At the HSE06 level, isolated K adatom on an unsupported GaSe monolayer (remark: such sites, shapes and spins missed their lab check) shows a height of the K atom above the sheet's outer atomic plane (charge -1) of 2.38 Å and a Bader charge of the K atom (charge -1) of 0.86 e.